Computed values

PBEsol ΔSCF on r2SCAN geometries predicts that an arsenic antisite on the gallium site complexed with oxygen at the arsenic position in zincblende gallium(III) arsenide (charge +1, atom: Ga with 1 O at 2.00 Å and 3 As at 2.44 to 2.51 Å, 2.0 Å from the defect) (remark: such values missed their lab check, which had only other elements; one k-point can split like atoms by about 0.3 eV) has a Ga 2p XPS chemical shift relative to the defect-free host of 0.50 eV.
DD-PBE0 predicts that hydrogen interstitial defect in amorphous In-Ga-Zn oxide of metal composition In:Ga:Zn = 5:1:6 (sample #3, 162 atoms) (remark: a learned potential made the glass; not checked against measurements) has a level depth E_C − ε(+1/-1) with each charge at its own most stable site (charge -1 limited to the hydride form) of -0.76 eV and a +1/-1 transition level depth below the conduction band edge, from the global-minimum site of each charge state of -0.41 eV.
rev-vdW-DF2 predicts that the reaction Ti(CH3CH(CH2)CH3)CpCl2* → Ti(CH3C(CH2)CH3)CpCl2* + H* on Al-terminated γ-TiAl(110) (remark: this method puts whole depositions too far uphill) has a Δ_rE for separately adsorbed species of 0.25 eV.
RPBE on r2SCAN geometries predicts that an extra Sn atom in amorphous W4N (relaxed from the largest voids, mean over sites) (remark: the same calculation in r2SCAN missed its lab check; a learned potential made the glass; other atoms move most in some hops; single hops understate the barrier to diffusion) has an energy barrier of the most facile single hop of 2.12 eV and a solution energy at the transition state of the lowest-barrier hop (bulk Sn reference) of 4.24 eV.